Computed values

crystal, case, method, remark, result
amorphous Ga-Zn-O with Ga:Zn = 5:1, "O atom (neighbours Ga at 1.81 Å (which has 4 O), Zn at 1.88 Å (3 O), Zn at 1.96 Å (4 O)), pristine structure from quench run 6, 1 eV line broadening, absolute energy scale set by the measured peak of ZnO", LAK with a full core hole on r2SCAN geometries, not checked against measurements; a learned potential made the glass, "O K-edge absorption cross section at the 1st of 4 peaks 0.86 Mb; X-ray absorption cross-section σ at the 2nd of 4 O K-edge peaks 1.11 Mb; σ_peak (O K-edge XAS, peak 3 of 4) 0.69 Mb; cross section at the 4th of 4 maxima in the O K-edge XANES 0.37 Mb"
amorphous In-Ga-Zn-O (In:Ga:Zn = 1:1:2), "O atom (neighbours Zn at 1.90 Å (which has 4 O), Zn at 1.93 Å (4 O), In at 2.14 Å (5 O)), pristine structure from quench run 5, 1 eV line broadening, absolute energy scale set by the measured peak of ZnO", r2SCAN with half a core hole, such values missed their lab check; a learned potential made the glass, O K-edge absorption onset at a cross section of 0.25 Mb 530.99 eV; O K-edge XAS centroid (528–548 eV) 538.41 eV; position of the 1st of 2 absorption peaks at the O K edge 534.0 eV; O K-edge absorption peak energy (2nd of 2 peaks) 537.6 eV